AgAuI4 (C2/m) was studied in rev-vdW-DF2, where its lowest optical phonon at the zone centre (negative if imaginary) equals 27.60 cm⁻¹, its reflectance at 589 nm equals 12.43 %, its refractive index at 589 nm equals 1.367, its extinction coefficient at 589 nm equals 0.801, its refractive index at 193 nm equals 1.313 and its extinction coefficient at 193 nm equals 1.337.
Within EAM (force field), orthorhombic Ni7Ti2 (Fmmm) is found to have a lowest optical phonon at the zone centre (negative if imaginary) of 74.17 cm⁻¹.
rhombohedral Cd6SnS3Se4 (R3m) was studied in PET-OMAD-S (machine-learned potential), where its lowest optical phonon at the zone centre (negative if imaginary) equals 31.20 cm⁻¹.
tetrabasic lead sulfate (Pb5SO8) (ε_biax = +1% in the (001) plane) was studied in PBEsol, where its lowest optical phonon at the zone centre (negative if imaginary) equals 24.63 cm⁻¹.